Calculated properties

According to LDA, rock salt InN(110) surface (d<sub>slab</sub> = 11.5 Å) has an electron work function of 4.8 eV. According to PBEsol, the (110) surface of LaSO in Cmce (5.4 Å film) has an E<sub>vac</sub> − E<sub>VBM</sub> of 4.0 eV.